Relaxed structures from a DFT study of W on C's site at the 30° Shockley partial in C (Fd-3m)

They can include metastable forms and reference structures, such as a clean host or a free molecule. Learned potentials proposed many of the starting structures, and made any amorphous part.

The defect in the dipole's cell (C575W, net moment 2 μB), relaxed in r2SCAN:
576
Lattice="13.4648 -12.3769 0.6472 12.7765 12.3769 -0.4994 0 0 10.0687" pbc="T T T"
C 7.866 5.92 -0.176
C 10.815 3.854 -0.057
C 16.617 4.381 -0.077
C 12.257 5.908 -0.054
C 16.602 5.912 -0.087
C 9.333 6.43 -0.11
C 18.041 6.432 -0.129
C 9.344 7.981 -0.091
C 9.401 1.79 -0.024
C 13.776 1.803 0.011
C 10.849 2.314 -0.017
C 15.211 2.321 -0.013
C 15.179 3.86 -0.045
C 12.268 4.368 -0.045
C 13.71 6.419 -0.05
C 13.718 7.957 -0.035
C 10.818 8.483 -0.042
C 15.167 8.467 -0.044
C 10.855 10.024 0.008
C 15.191 10.005 -0.008
C 12.328 10.537 0.032
C 8.112 -0.284 0.133
C 12.398 -0.254 0.084
C 9.503 0.251 0.076
C 8.134 -1.844 0.206
C 18.389 -4.358 0.308
C 6.724 -3.937 0.311
C 6.728 -2.451 0.303
C 5.271 -4.428 0.374
C 19.861 -3.828 0.379
C 19.858 -2.252 0.361
C 3.848 -1.862 0.467
C 21.377 -1.772 0.605
C 3.884 -0.284 0.56
C 2.504 0.245 0.623
C 2.632 1.81 0.741
C 25.878 -0.276 0.761
C 24.458 0.258 0.799
C 4.133 2.315 0.804
C 21.503 -0.221 0.87
C 4.168 3.861 0.863
C 21.664 2.385 0.992
C 21.675 3.909 1.006
C 5.651 4.359 0.977
C 7.132 6.446 1.043
C 20.228 1.903 1.113
C 8.61 3.845 1.14
C 18.781 4.411 1.108
C 18.768 5.931 1.102
C 6.023 -0.434 1.201
C 7.183 1.748 1.155
C 15.949 1.812 1.247
C 8.639 2.3 1.188
C 17.375 2.34 1.2
C 13.003 3.855 1.224
C 17.348 3.877 1.169
C 10.072 4.366 1.179
C 14.449 4.37 1.214
C 10.065 5.913 1.168
C 14.436 5.906 1.205
C 11.528 6.423 1.199
C 15.88 6.42 1.185
C 11.539 7.966 1.218
C 15.885 7.952 1.194
C 13.001 8.475 1.234
C 14.58 -0.252 1.331
C 18.893 -0.207 1.312
C 11.657 0.259 1.332
C 16.011 0.269 1.304
C 11.594 1.8 1.266
C 13.037 2.316 1.257
C 13.034 10.015 1.277
C 14.492 10.529 1.278
C 11.747 -10.551 1.383
C 13.207 -10.04 1.384
C 13.239 -8.492 1.428
C 14.704 -7.976 1.448
C 11.798 -5.91 1.422
C 11.783 -4.358 1.44
C 13.236 -3.85 1.437
C 13.202 -2.309 1.406
C 10.279 -1.793 1.411
C 14.647 -1.794 1.398
C 10.222 -0.257 1.357
C 7.343 0.208 1.351
C 10.343 -7.962 1.467
C 10.338 -6.426 1.47
C 14.721 -6.427 1.465
C 16.191 -5.916 1.494
C 16.177 -4.367 1.485
C 8.872 -3.872 1.491
C 17.64 -3.845 1.525
C 8.853 -2.334 1.461
C 17.605 -2.297 1.477
C 6.004 -1.907 1.55
C 19.06 -1.749 1.509
C 20.213 0.431 1.462
C 19.134 -6.45 1.617
C 7.433 -5.934 1.553
C 7.437 -4.412 1.553
C 20.603 -4.364 1.686
C 4.552 -3.917 1.657
C 4.569 -2.393 1.672
C 22.083 -3.871 1.8
C 4.736 0.212 1.794
C 22.112 -2.326 1.859
C 23.612 -1.827 1.921
C 1.785 -0.283 1.862
C 0.367 0.238 1.892
C 23.736 -0.266 2.038
C 22.354 0.27 2.103
C 4.867 1.764 2.06
C 22.385 1.848 2.194
C 6.387 2.249 2.304
C 6.39 3.824 2.286
C 20.949 4.423 2.288
C 7.863 5.92 2.341
C 19.5 2.449 2.36
C 19.496 3.935 2.352
C 7.862 4.356 2.357
C 16.621 4.381 2.44
C 16.607 5.913 2.43
C 9.332 6.43 2.408
C 18.049 6.432 2.388
C 9.343 7.982 2.427
C 18.123 0.289 2.53
C 9.393 1.787 2.497
C 13.78 1.803 2.527
C 18.095 1.849 2.458
C 10.846 2.311 2.501
C 15.215 2.322 2.504
C 10.813 3.852 2.461
C 15.182 3.86 2.472
C 12.267 4.367 2.473
C 12.257 5.908 2.464
C 13.711 6.42 2.468
C 13.72 7.959 2.482
C 10.816 8.484 2.477
C 15.173 8.469 2.473
C 10.852 10.025 2.528
C 15.204 10.009 2.507
C 13.919 -10.584 2.617
C 12.46 -1.793 2.65
C 12.406 -0.253 2.599
C 16.732 -0.239 2.588
C 9.466 0.248 2.606
C 13.84 0.263 2.579
C 12.324 10.536 2.553
C 11.044 -10.026 2.668
C 15.391 -10.046 2.652
C 11.065 -8.483 2.703
C 15.432 -8.498 2.704
C 12.513 -7.978 2.692
C 12.512 -6.413 2.653
C 9.575 -5.915 2.728
C 13.992 -5.903 2.713
C 9.598 -4.372 2.732
C 13.978 -4.364 2.705
C 11.036 -3.812 2.682
C 15.436 -3.85 2.719
C 11.013 -2.294 2.661
C 15.395 -2.308 2.681
C 8.113 -1.829 2.727
C 16.842 -1.783 2.687
C 8.021 -0.295 2.661
C 16.912 -7.99 2.753
C 8.153 -6.435 2.78
C 16.948 -6.433 2.762
C 18.406 -5.923 2.833
C 18.395 -4.357 2.822
C 6.709 -3.896 2.832
C 6.696 -2.35 2.823
C 5.271 -4.42 2.891
C 19.866 -3.831 2.893
C 19.867 -2.264 2.874
C 3.884 -1.861 2.982
C 21.397 -1.784 3.109
C 3.989 -0.305 3.065
C 2.55 0.238 3.123
C 20.269 0.427 3.172
C 25.867 -0.278 3.289
C 21.578 -0.233 3.32
C 24.444 0.249 3.324
C 2.643 1.803 3.253
C 4.138 2.307 3.317
C 4.173 3.859 3.378
C 20.252 1.899 3.536
C 21.672 2.387 3.489
C 21.68 3.911 3.517
C 5.653 4.357 3.494
C 18.784 4.412 3.636
C 18.774 5.932 3.63
C 7.13 6.446 3.562
C 11.655 -5.801 3.73
C 7.161 1.74 3.682
C 8.632 2.292 3.707
C 17.375 2.342 3.723
C 8.606 3.842 3.658
C 13.004 3.854 3.741
C 17.349 3.878 3.692
C 10.071 4.364 3.696
C 14.449 4.369 3.73
C 10.064 5.911 3.685
C 14.436 5.906 3.721
C 11.527 6.422 3.716
C 15.881 6.419 3.702
C 15.885 7.949 3.713
C 11.539 7.964 3.735
C 18.971 -0.204 3.762
C 11.662 0.256 3.842
C 16.007 0.271 3.831
C 11.596 1.798 3.782
C 15.949 1.813 3.769
C 13.038 2.315 3.774
C 13.002 8.474 3.751
C 13.036 10.014 3.792
C 14.495 10.529 3.792
C 11.74 -10.57 3.898
C 13.22 -10.082 3.877
C 13.25 -8.565 3.923
C 11.756 -4.32 3.918
C 13.243 -3.847 3.948
C 13.204 -2.309 3.923
C 10.284 -1.802 3.926
C 14.65 -1.789 3.916
C 10.231 -0.262 3.868
C 14.578 -0.25 3.856
C 7.268 0.205 3.936
C 10.346 -7.967 3.976
C 14.718 -7.984 3.966
C 10.3 -6.414 3.953
C 14.795 -6.415 3.963
C 16.238 -5.915 3.988
C 16.195 -4.354 3.997
C 8.877 -3.875 4.004
C 17.652 -3.837 4.039
C 8.857 -2.337 3.974
C 17.618 -2.286 3.992
C 19.085 -1.739 4.016
C 19.133 -6.451 4.135
C 7.444 -5.934 4.067
C 7.442 -4.414 4.062
C 20.601 -4.363 4.206
C 4.549 -3.921 4.179
C 4.56 -2.401 4.208
C 5.98 -1.904 4.16
C 22.079 -3.869 4.321
C 22.107 -2.32 4.382
C 23.6 -1.824 4.445
C 1.796 -0.283 4.37
C 0.376 0.24 4.407
C 4.656 0.218 4.378
C 5.968 -0.433 4.525
C 23.686 -0.265 4.574
C 22.24 0.279 4.633
C 4.845 1.773 4.589
C 22.336 1.824 4.715
C 6.38 2.26 4.825
C 6.386 3.827 4.806
C 20.959 4.416 4.808
C 19.537 2.35 4.875
C 19.52 3.895 4.866
C 7.861 4.357 4.875
C 7.863 5.919 4.859
C 16.607 5.912 4.947
C 9.332 6.43 4.925
C 18.048 6.432 4.905
C 9.343 7.981 4.944
C 18.219 0.302 5.037
C 9.402 1.787 5.011
C 13.777 1.802 5.045
C 18.121 1.834 4.971
C 10.849 2.312 5.017
C 15.212 2.322 5.022
C 10.814 3.853 4.978
C 15.18 3.86 4.989
C 12.268 4.367 4.99
C 16.619 4.382 4.957
C 12.257 5.907 4.981
C 13.71 6.419 4.985
C 13.718 7.957 5
C 10.817 8.483 4.993
C 15.168 8.467 4.991
C 10.855 10.023 5.044
C 15.192 10.004 5.027
C 13.924 -10.579 5.144
C 12.399 -0.258 5.119
C 16.778 -0.234 5.092
C 9.506 0.244 5.111
C 13.833 0.26 5.099
C 12.328 10.536 5.068
C 11 -10.073 5.191
C 15.394 -10.049 5.17
C 11.037 -8.555 5.223
C 15.436 -8.501 5.221
C 12.512 -8.292 5.202
W 12.546 -6.429 5.241
C 14.301 -5.805 5.244
C 14.037 -4.321 5.229
C 11.039 -3.85 5.227
C 15.468 -3.805 5.239
C 11.017 -2.314 5.195
C 15.417 -2.284 5.198
C 8.137 -1.848 5.24
C 12.459 -1.801 5.172
C 16.86 -1.768 5.203
C 8.113 -0.288 5.168
C 16.913 -7.992 5.272
C 8.171 -6.433 5.312
C 16.943 -6.437 5.293
C 9.611 -5.907 5.272
C 9.604 -4.377 5.26
C 18.393 -4.357 5.343
C 6.729 -3.94 5.346
C 6.731 -2.453 5.337
C 18.402 -5.924 5.359
C 5.275 -4.429 5.408
C 19.862 -3.828 5.413
C 19.859 -2.252 5.397
C 3.849 -1.863 5.502
C 21.376 -1.776 5.642
C 3.884 -0.285 5.595
C 2.503 0.243 5.66
C 25.877 -0.279 5.8
C 24.456 0.249 5.837
C 2.632 1.808 5.779
C 4.133 2.314 5.841
C 21.5 -0.227 5.907
C 4.169 3.861 5.901
C 21.661 2.38 6.029
C 21.675 3.908 6.045
C 5.651 4.358 6.014
C 18.784 4.412 6.144
C 18.774 5.932 6.14
C 7.13 6.446 6.081
C 6.024 -0.435 6.236
C 7.183 1.747 6.189
C 20.227 1.902 6.151
C 8.639 2.298 6.222
C 17.377 2.342 6.235
C 8.609 3.845 6.174
C 17.35 3.878 6.203
C 10.072 4.366 6.213
C 14.449 4.37 6.248
C 10.065 5.913 6.203
C 14.436 5.906 6.239
C 11.527 6.423 6.234
C 15.882 6.42 6.219
C 15.886 7.952 6.228
C 18.894 -0.205 6.348
C 16.014 0.272 6.339
C 11.594 1.798 6.3
C 15.951 1.813 6.282
C 13.037 2.315 6.292
C 13.003 3.854 6.258
C 11.538 7.965 6.252
C 13 8.474 6.269
C 13.034 10.015 6.313
C 14.492 10.529 6.314
C 11.743 -10.569 6.425
C 13.221 -10.081 6.447
C 13.204 -2.309 6.444
C 14.651 -1.789 6.434
C 10.224 -0.263 6.395
C 14.582 -0.25 6.367
C 7.344 0.206 6.386
C 11.658 0.256 6.367
C 13.251 -8.56 6.482
C 10.342 -7.968 6.516
C 14.719 -7.984 6.479
C 14.799 -6.414 6.524
C 16.196 -4.356 6.53
C 11.756 -4.322 6.535
C 8.876 -3.874 6.534
C 13.243 -3.849 6.487
C 8.855 -2.337 6.5
C 17.611 -2.292 6.514
C 10.282 -1.803 6.455
C 19.063 -1.747 6.546
C 20.213 0.43 6.499
C 10.291 -6.412 6.568
C 7.443 -5.933 6.597
C 16.24 -5.917 6.563
C 7.442 -4.413 6.591
C 17.649 -3.84 6.565
C 6.005 -1.908 6.584
C 19.132 -6.451 6.658
C 11.644 -5.804 6.749
C 20.602 -4.364 6.723
C 4.553 -3.917 6.691
C 4.57 -2.394 6.706
C 22.082 -3.872 6.836
C 4.737 0.212 6.829
C 22.112 -2.327 6.896
C 1.785 -0.283 6.901
C 0.367 0.238 6.943
C 23.612 -1.828 6.958
C 23.735 -0.266 7.076
C 22.354 0.27 7.139
C 4.867 1.763 7.095
C 22.385 1.849 7.232
C 6.387 2.248 7.339
C 6.39 3.824 7.322
C 20.948 4.423 7.331
C 19.501 2.449 7.397
C 19.496 3.935 7.389
C 7.862 4.356 7.392
C 7.863 5.919 7.377
C 9.332 6.43 7.443
C 18.049 6.432 7.423
C 9.393 1.786 7.531
C 18.095 1.849 7.494
C 10.846 2.311 7.535
C 15.215 2.322 7.538
C 10.813 3.852 7.495
C 15.182 3.86 7.506
C 12.267 4.367 7.507
C 16.621 4.381 7.474
C 12.257 5.908 7.498
C 16.607 5.913 7.464
C 13.711 6.419 7.501
C 9.343 7.982 7.463
C 13.72 7.959 7.516
C 10.816 8.484 7.512
C 15.173 8.47 7.507
C 15.204 10.01 7.542
C 12.406 -0.253 7.636
C 16.732 -0.239 7.624
C 9.466 0.247 7.642
C 13.84 0.263 7.615
C 18.123 0.289 7.566
C 13.78 1.803 7.562
C 10.852 10.025 7.564
C 12.323 10.537 7.589
C 13.92 -10.585 7.68
C 11.044 -10.026 7.708
C 15.391 -10.046 7.694
C 11.064 -8.483 7.747
C 15.431 -8.498 7.743
C 12.512 -7.976 7.739
C 13.978 -4.364 7.75
C 11.013 -2.294 7.728
C 15.395 -2.308 7.719
C 12.46 -1.793 7.693
C 16.842 -1.783 7.724
C 8.021 -0.296 7.696
C 16.912 -7.991 7.794
C 8.151 -6.434 7.846
C 12.509 -6.412 7.813
C 16.948 -6.434 7.824
C 9.572 -5.914 7.816
C 13.993 -5.902 7.76
C 9.597 -4.371 7.788
C 11.036 -3.812 7.772
C 15.436 -3.85 7.76
C 8.113 -1.829 7.763
C 18.406 -5.924 7.886
C 5.271 -4.42 7.926
C 18.395 -4.358 7.864
C 6.709 -3.896 7.868
C 19.866 -3.831 7.931
C 6.696 -2.35 7.859
C 19.867 -2.263 7.911
C 3.883 -1.861 8.016
C 21.399 -1.782 8.146
C 3.989 -0.304 8.1
C 2.552 0.239 8.159
C 20.27 0.427 8.21
C 25.867 -0.276 8.329
C 2.644 1.805 8.29
C 21.582 -0.227 8.356
C 24.447 0.258 8.363
C 4.138 2.307 8.354
C 4.171 3.858 8.415
C 21.674 2.392 8.526
C 5.652 4.357 8.53
C 20.254 1.899 8.574
C 21.679 3.913 8.556
C 7.131 6.446 8.6
C 7.161 1.741 8.716
C 8.632 2.293 8.741
C 8.606 3.842 8.692
C 17.347 3.877 8.727
C 10.071 4.364 8.73
C 18.78 4.412 8.672
C 10.065 5.911 8.719
C 18.767 5.932 8.669
C 15.879 6.419 8.736
C 15.883 7.95 8.747
C 18.97 -0.206 8.798
C 11.595 1.8 8.816
C 15.948 1.812 8.804
C 13.038 2.316 8.808
C 17.373 2.34 8.758
C 13.004 3.855 8.775
C 14.448 4.37 8.765
C 14.435 5.906 8.755
C 11.528 6.422 8.751
C 11.539 7.964 8.769
C 13.002 8.474 8.785
C 13.036 10.014 8.826
C 14.494 10.531 8.827
C 11.744 -10.55 8.942
C 13.205 -10.039 8.943
C 10.229 -0.256 8.906
C 14.577 -0.252 8.892
C 11.661 0.259 8.877
C 16.004 0.268 8.866
C 13.238 -8.491 8.983
C 10.344 -7.959 9.025
C 14.704 -7.974 8.998
C 10.338 -6.425 9.045
C 14.72 -6.426 9.02
C 11.783 -4.358 9.016
C 16.178 -4.365 9.04
C 8.873 -3.872 9.047
C 13.235 -3.85 8.997
C 8.854 -2.333 9.013
C 13.201 -2.31 8.961
C 17.612 -2.291 9.028
C 10.28 -1.792 8.97
C 14.645 -1.795 8.953
C 7.268 0.206 8.97
C 7.433 -5.935 9.11
C 11.798 -5.909 9.053
C 16.191 -5.915 9.052
C 7.438 -4.412 9.101
C 17.644 -3.842 9.078
C 19.082 -1.742 9.052
C 19.133 -6.45 9.175
C 20.602 -4.362 9.241
C 4.547 -3.92 9.213
C 4.559 -2.401 9.242
C 5.978 -1.903 9.195
C 22.08 -3.868 9.356
C 22.108 -2.317 9.417
C 1.794 -0.278 9.404
C 0.374 0.249 9.441
C 4.657 0.218 9.412
C 23.601 -1.821 9.479
C 5.968 -0.432 9.559
C 23.69 -0.257 9.609
C 4.846 1.773 9.623
C 22.251 0.293 9.668
C 22.352 1.851 9.75
C 6.387 3.827 9.84
C 20.953 4.415 9.842
C 6.38 2.26 9.859
C 19.534 2.348 9.909
C 19.516 3.893 9.901
C 7.862 4.357 9.909
C 18.118 1.83 10.006
C 16.771 -0.243 10.127
C 13.832 0.261 10.133
C 18.214 0.297 10.072
C 13.916 -10.559 10.18
C 11.033 -10.026 10.225
C 15.39 -10.041 10.205
C 11.017 -2.308 10.23
C 15.396 -2.309 10.233
C 12.457 -1.796 10.206
C 16.848 -1.784 10.237
C 11.061 -8.482 10.261
C 15.427 -8.495 10.256
C 12.517 -7.972 10.251
C 16.905 -7.991 10.306
C 8.165 -6.435 10.346
C 12.523 -6.423 10.267
C 16.921 -6.435 10.326
C 9.611 -5.916 10.304
C 13.987 -5.911 10.271
C 9.605 -4.378 10.294
C 13.975 -4.367 10.262
C 15.433 -3.852 10.274
C 11.048 -3.849 10.262
C 18.394 -5.923 10.393
